Simulation summary

FeNiSi2 [P21], -4.5% biaxial strain in the (001) plane
functional: PBE
distance from Fe to its farthest first-shell neighbor: 2.891 angstrom
strain component in the direction normal to (001): 4.525 %

MoVO3F2 [Cmcm]
functional: PBE+U
lattice parameter a: 3.595 angstrom
lattice parameter b: 10.42 angstrom
unit cell dimension c: 10.12 angstrom

Fe4PtNi5 [P2/m], -3% biaxial strain in the (100) plane
functional: SevenNet-0 (machine-learned potential)
atomic volume: 11.4 Å³/atom

Ag2GaAlO4 [P-3m1]
functional: SevenNet-l3i5 (machine-learned potential)
VRH shear modulus G: 48.34 GPa
E_VRH: 130.6 GPa
elastic stiffness coefficient c11: 237.0 GPa
elastic stiffness coefficient c12: 81.67 GPa
elastic stiffness coefficient c13: 74.02 GPa
elastic stiffness coefficient c33: 407.4 GPa

ThPt2Ge2 [P4/nmm]
functional: SevenNet-0 (machine-learned potential)
atomic volume: 19.4 Å³/atom

KAuSeO6 [P312], at 4 GPa
functional: PBE
lattice parameter a: 5.072 angstrom
unit cell dimension c: 5.761 angstrom
density ρ: 5.319 g/cm³
nearest-neighbor distance averaged over all atoms: 1.937 angstrom
minimum first-shell coordination distance d_min of Au: 2.019 angstrom
distance from Au to its farthest first-shell neighbor: 2.019 angstrom

SiGe2C [P-4m2], +1.5% uniaxial strain along [100]
functional: PET-MAD-S 1.6 (machine-learned potential)
atomic volume: 16.5 Å³/atom

YZrCl2, sheet, +1.2% biaxial strain in its plane
functional: PBE
remark: without LO-TO splitting
highest optical phonon frequency at Γ: 286 1/cm

MnFeTe2 [P-3m1], +1% uniaxial strain along [0001]
functional: CHGNet 0.3.0 (machine-learned potential)
atomic volume: 19.8 Å³/atom

BaMnInF7 [C2/c]
functional: PBE+U
atomic volume: 15.3 Å³/atom

InGaPAs [R3m], -1.2% biaxial strain in the (0001) plane
functional: PET-MAD-S 1.6 (machine-learned potential)
remark: without LO-TO splitting
highest optical phonon frequency at Γ: 323 1/cm

GeHfCSn [R3m]
functional: PET-OMAD-S (machine-learned potential)
remark: without LO-TO splitting
highest optical phonon frequency at Γ: 649 1/cm